* adsorbate-free GaAs(110), neutral Mg atom on Ga's site, slab model with a 1.35 nm² lateral cell: r2SCAN+rVV10 average magnesium–host bond length in the first atomic layer of the surface 2.57 angstrom, mean Mg–host bond length d_avg at a site in the second atomic layer 2.59 angstrom, mean Mg–host bond distance with Mg in the 3rd atomic layer 2.55 angstrom, ⟨d(Mg–host)⟩, layer 4 2.53 angstrom, mean Mg-host bond distance (Mg in the 6th atomic layer) 2.54 angstrom